First-principles data

At the DFT-r2SCAN level, Ru3Si5Y2 (No. 72) shows a net moment of 0.0 μB/atom.

According to DFT-r2SCAN, KLa2O11Ta3 (No. 150) has a net moment of 0.0 μB/atom.

According to r²SCAN+rVV10, Cl4Cs2I2Te (No. 12) has a net moment of 0.0 μB/atom.

At the DFT-HSE06 level, NPTh (No. 63) shows a net moment of 0.0 μB/atom.

At the DFT-r2SCAN level, GdH6Os (No. 160) shows a net moment of 0.0 μB/atom.

According to DFT-r2SCAN, Ba2PdSiC6 (P-6m2) has a net moment of 0.0 μB/atom.

At the r²SCAN+rVV10 level, KO5Ta2 (No. 65) shows a net moment of 0.0 μB/atom.

At the DFT-PBEsol level, CsNaAc2O4 (P3m1) shows a net moment of 0.0 μB/atom.